According to r2SCAN meta-GGA, the Zr-Fe-Zn compound Zr8Fe2Zn (space group C2/m) has an ωp of 1.72 eV, a Fermi-surface rms average of vF of 1.68 ×10⁵ m/s, a ρλ of 30.5 ×10⁻¹⁶ Ω m², a lowest Drude plasma frequency of 1.63 eV, a ħω_p (max) of 1.85 eV and a best-axis ρλ of 27.4 ×10⁻¹⁶ Ω m².
At the r2SCAN meta-GGA level, Cu5Zn (space group C2/m) shows an ωp of 8.84 eV, a Fermi-surface rms average of vF of 11.1 ×10⁵ m/s, a ρλ of 7.20 ×10⁻¹⁶ Ω m², a lowest Drude plasma frequency of 8.45 eV, a ħω_p (max) of 9.10 eV and a best-axis ρλ of 6.85 ×10⁻¹⁶ Ω m².
According to r2SCAN meta-GGA, the Co-Pd-Ga compound Co2PdGa3 (space group P4/mmm) has an ωp of 5.84 eV, a Fermi-surface rms average of vF of 6.84 ×10⁵ m/s, a ρλ of 10.4 ×10⁻¹⁶ Ω m², a lowest Drude plasma frequency of 4.85 eV, a ħω_p (max) of 6.28 eV and a best-axis ρλ of 8.80 ×10⁻¹⁶ Ω m².
At the r2SCAN meta-GGA level, La2IrPdAs2O2 (space group P-4m2) shows an ωp of 3.66 eV, a Fermi-surface rms average of vF of 4.48 ×10⁵ m/s, a ρλ of 19.3 ×10⁻¹⁶ Ω m², a lowest Drude plasma frequency of 0.44 eV, a ħω_p (max) of 4.47 eV and a best-axis ρλ of 12.9 ×10⁻¹⁶ Ω m².
At the r2SCAN meta-GGA level, the Rh-In-Sn compound Rh4In3Sn (space group I4/mmm) shows an ωp of 5.61 eV, a Fermi-surface rms average of vF of 7.83 ×10⁵ m/s, a ρλ of 13.3 ×10⁻¹⁶ Ω m², a lowest Drude plasma frequency of 4.78 eV, a ħω_p (max) of 6.99 eV and a best-axis ρλ of 8.67 ×10⁻¹⁶ Ω m².
At the r2SCAN meta-GGA level, the Ti-Nb-Al compound Ti2Nb3Al4 (space group C2/m) shows an ωp of 2.93 eV, a Fermi-surface rms average of vF of 3.23 ×10⁵ m/s, a ρλ of 20.2 ×10⁻¹⁶ Ω m², a lowest Drude plasma frequency of 2.47 eV, a ħω_p (max) of 3.36 eV and a best-axis ρλ of 15.9 ×10⁻¹⁶ Ω m².
At the r2SCAN meta-GGA level, the Ba-Ag-In compound Ba4AgIn (space group P4/mmm) shows an ωp of 2.36 eV, a Fermi-surface rms average of vF of 3.62 ×10⁵ m/s, a ρλ of 35.4 ×10⁻¹⁶ Ω m², a lowest Drude plasma frequency of 1.10 eV, a ħω_p (max) of 2.78 eV and a best-axis ρλ of 25.9 ×10⁻¹⁶ Ω m².
At the r2SCAN meta-GGA level, the Zr-Ta-Au compound Zr2TaAu (space group Pmmm) shows an ωp of 4.82 eV, a Fermi-surface rms average of vF of 4.67 ×10⁵ m/s, a ρλ of 10.4 ×10⁻¹⁶ Ω m², a lowest Drude plasma frequency of 4.26 eV, a ħω_p (max) of 5.64 eV and a best-axis ρλ of 7.46 ×10⁻¹⁶ Ω m².